Computed values

[HSE06 with r2SCAN's spin-orbit shift] 2D heterostructure MoSe2/SnSb2Te4: theoretical band gap Eg of SnSb2Te4 = 0.585 eV, theoretical band gap Eg of MoSe2 = 1.79 eV
[HSE06 with r2SCAN's spin-orbit shift] 2D heterostructure GaSe/PtTe2: theoretical band gap Eg of PtTe2 = 0.646 eV, theoretical band gap Eg of GaSe = 2.98 eV
[HSE06 with r2SCAN's spin-orbit shift] 2D heterostructure PtO2/In2Se3-oct: theoretical band gap Eg of In2Se3-oct = 1.50 eV, theoretical band gap Eg of PtO2 = 3.43 eV
[HSE06 with r2SCAN's spin-orbit shift] WTeS on Mo0.75W0.25S2: theoretical band gap Eg of Mo0.75W0.25S2 = 2.06 eV, theoretical band gap Eg of WTeS = 1.65 eV
[HSE06 with r2SCAN's spin-orbit shift] 2D heterostructure PbO/SbI3: theoretical band gap Eg of SbI3 = 2.42 eV, theoretical band gap Eg of PbO = 3.56 eV
[HSE06 with r2SCAN's spin-orbit shift] 2D heterostructure BiOCl/HfS2: theoretical band gap Eg of HfS2 = 2.01 eV, theoretical band gap Eg of BiOCl = 3.51 eV
[HSE06 with r2SCAN's spin-orbit shift] BiOCl on MoTe2: theoretical band gap Eg of MoTe2 = 1.37 eV, theoretical band gap Eg of BiOCl = 3.51 eV
[HSE06 with r2SCAN's spin-orbit shift] 2D heterostructure WTe2/W0.75Mo0.25S2: theoretical band gap Eg of W0.75Mo0.25S2 = 2.05 eV, theoretical band gap Eg of WTe2 = 1.14 eV
[HSE06 with r2SCAN's spin-orbit shift] 2D heterostructure MoTe2/WSe2: theoretical band gap Eg of WSe2 = 1.72 eV, theoretical band gap Eg of MoTe2 = 1.37 eV
[HSE06 with r2SCAN's spin-orbit shift] 2D heterostructure WSe2/GeI2: theoretical band gap Eg of GeI2 = 2.66 eV, theoretical band gap Eg of WSe2 = 1.72 eV
[HSE06 with r2SCAN's spin-orbit shift] Mo0.5W0.5S2 on PtTe2: theoretical band gap Eg of PtTe2 = 0.646 eV, theoretical band gap Eg of Mo0.5W0.5S2 = 2.05 eV
[HSE06 with r2SCAN's spin-orbit shift] 2D heterostructure CH/MoO3 (remark: unreliable, as it has next to no gap): theoretical band gap Eg of MoO3 = 3.04 eV, theoretical band gap Eg of CH = 4.32 eV